r²SCAN+rVV10 predicts that a free-standing (-111) slab of monoclinic (P21/c) HfO2 with 5 cation layers (with 4 HF taken up on each face per 44 Å² cell) (remark: not checked against measurements; sensitive to the arrangement of H) has a magnitude of the difference between its faces' vacuum levels of 0.00 eV and a change in ionisation energy from the bare film (from the bulk band edge, mean of both faces) of -0.62 eV.

r²SCAN+rVV10 gives a T-phase (P42/nmc) ZrO2 (101) film with 5 layers of metal ions and vacuum on both sides (indexed on a 3.6 × 3.6 × 5.2 Å cell, with 1 HF taken up on each face per 45 Å² cell) (remark: not checked against measurements; sensitive to the arrangement of H) a magnitude of the difference between its faces' vacuum levels of 0.01 eV and a change in ionisation energy from the bare film (from the bulk band edge, mean of both faces) of 0.25 eV.

r²SCAN on r²SCAN+rVV10 geometries predicts that C2/m β-Ga2O3 as a free-standing (001) film of 6 cation layers (indexed on a 12.2 × 3.0 × 5.8 Å cell, 2×1 cell, with 4 H2O taken up on each face per 37 Å² cell) (remark: not checked against measurements; some molecules are loosely bound and turn easily; sensitive to the arrangement of H) has a magnitude of the difference between its faces' vacuum levels of 0.00 eV.

r²SCAN+rVV10 gives a free-standing (01-11) film of 6 cation layers cut from hexagonal (P-3m1) La2O3 (indexed on a 3.9 × 3.9 × 6.1 Å cell, 2×1 cell, with 5 H2O taken up on each face per 55 Å² cell) (remark: not checked against measurements; sensitive to the arrangement of H) a magnitude of the difference between its faces' vacuum levels of 0.00 eV and a change in ionisation energy from the bare film (from the bulk band edge, mean of both faces) of 0.62 eV.

LDA on r²SCAN+rVV10 geometries predicts that an unsupported (101) slab of rutile TiO2 (space group P42/mnm) containing 6 cation layers (2×1 cell, with 2 HF taken up on each face per 50 Å² cell) (remark: not checked against measurements; sensitive to the arrangement of H) has a magnitude of the difference between its faces' vacuum levels of 0.00 eV.

r²SCAN on r²SCAN+rVV10 geometries predicts that a free-standing (011) film of 8 cation layers cut from monoclinic (P21/c) Hf0.5Zr0.5O2 (Hf and Zr in alternate planes, with 2 H2O taken up on each face per 38 Å² cell) (remark: not checked against measurements; sensitive to the arrangement of H) has a magnitude of the difference between its faces' vacuum levels of 0.12 eV.

r²SCAN on r²SCAN+rVV10 geometries predicts that a free-standing (001) film of 6 cation layers cut from θ (C2/m) Al2O3 (indexed on a 11.8 × 2.9 × 5.6 Å cell, 2×1 cell, with 5 H2O taken up on each face per 34 Å² cell) (remark: not checked against measurements; some molecules are loosely bound and turn easily; sensitive to the arrangement of H) has a magnitude of the difference between its faces' vacuum levels of 0.01 eV.

r²SCAN+rVV10 predicts that a free-standing (101) film of 6 cation layers cut from rutile (P42/mnm) GeO2 (2×1 cell, with 2 HCl taken up on each face per 46 Å² cell) (remark: not checked against measurements; sensitive to the arrangement of H) has a magnitude of the difference between its faces' vacuum levels of 0.00 eV and a change in ionisation energy from the bare film (from the bulk band edge, mean of both faces) of 0.28 eV.

r²SCAN on r²SCAN+rVV10 geometries gives a free-standing rock-salt (Fm-3m) MgO(100) slab with 8 cation layers (2×2 cell, with 5 H2O taken up on each face per 35 Å² cell) (remark: not checked against measurements; some molecules are loosely bound and turn easily; sensitive to the arrangement of H) a magnitude of the difference between its faces' vacuum levels of 0.00 eV.